{"formula": "a-InGaZnO₄ obtained at a quenching rate of 270 K ps⁻¹", "case": "Zn atom (bonded to 3 O; to 4 O without the defect; 2.38 Å from the defect) at an O vacancy holding two H (charge +2; as one H on metal and a hydroxyl; the missing O was bonded to 1 In, 1 Ga and 2 Zn; nearest metals Ga at 1.8 Å, In at 2.1 Å, Zn at 2.4 Å, Zn at 2.5 Å and In at 3.5 Å)", "xc": "HSE06 on r²SCAN geometries", "remark": "such values missed their lab check; a learned potential made the glass", "quadrupole coupling C_Q of ⁶⁷Zn [MHz]": 45.3}
{"formula": "elementary step AlCl₃F* + * → AlCl₃* + F* on Al₃Ti(110) with Al termination", "xc": "optB88-vdW//rev-vdW-DF2", "remark": "the same calculation in rev-vdW-DF2 missed its lab check", "activation barrier from the adsorbed reactant [eV]": 0.26}
{"formula": "amorphous HfO₂ with 6.7 OH/nm²", "case": "reaction Hf(NEtMe)4 → HfC12H32N4(H)* (in which the surface's O-H bond parts, with what it took from the surface in brackets; Hf(NEtMe)4 = tetrakis(ethylmethylamido)hafnium) at a full inhibitor layer of bis(dimethylamino)dimethylsilane (bound by SiMe2(NMe2)2 + H* → SiC4H12N* + C2H7N; 1.7 per nm²), 1.19 nm² supercell", "xc": "rev-vdW-DF2//r²SCAN+rVV10", "remark": "not checked against measurements; a product has no bond to the surface, and might desorb; one patch of a glass that a learned potential made", "reaction energy (from the separated reactants to the adsorbed products) [eV]": -0.47}
{"formula": "bond cleavage in Mo(NH)Br₃* yielding MoNBr₃* and H* on the Mo/N-terminated (001) facet of β-phase Mo₂N", "xc": "harmonic transition-state theory on RPBE//rev-vdW-DF2", "log10 of the backward rate constant in s⁻¹ (300 °C, per site at unit coverages)": 3.0}
{"formula": "wurtzite zinc monoxide", "case": "Se substituting for O, charge-neutral", "xc": "HSE06", "on-site force constant of Se (softest direction) [eV/Å²]": 13.2, "on-site force constant of Se (intermediate direction) [eV/Å²]": 13.5, "on-site force constant of Se (stiffest direction) [eV/Å²]": 13.5}
{"formula": "cleavage of the Si–N bond of the silicon nitride cluster model Si(OH)₃-NHSiH₃ by HF in aqueous solution", "case": "plus 3 explicit H2O, etchant conc. 1 M, proceeding associatively", "xc": "PBE0-D3(BJ)/SMD//B3LYP-D4", "remark": "this method missed its lab check; ωB97M-V's Si-N barriers are far below those from measured etch rates", "Gibbs energy barrier at 25 °C (largest rise from the reactants or any minimum reached first) [kJ/mol]": 49.4, "log10 of the Eyring rate per bond in s⁻¹ (25 °C, 1 mol/L of etchant)": 4.1}
{"formula": "amorphous SiCN:H with a hydrogen content of 39 at.% (simulation cell Si₃₆N₂₂C₂₈H₅₄)", "case": "reaction Si-N + HCl → Si-Cl + H-N of one molecule with one Si-N bond, mean of representative bonds, n = 3", "xc": "PBE0-D3(BJ) on r²SCAN+rVV10 geometries", "remark": "barely checked against measurements; the glass is a bond-switching model; probably about 0.2 eV too low, to judge by coupled cluster on molecules; many such bonds gave no path; at some sites a higher saddle may lie on the way; at some sites the molecule is no longer intact at the start", "activation barrier (from the molecule's lowest state beside the bond) [eV]": 1.05}
{"formula": "NbSi₂ (niobium disilicide)", "sg": "#180", "case": "oxygen atoms inserted at random interstitial positions, 3.2 defects per 100 lattice sites", "xc": "r²SCAN on PBEsol geometries", "density of states at the Fermi level [states/(eV atom)]": 0.35}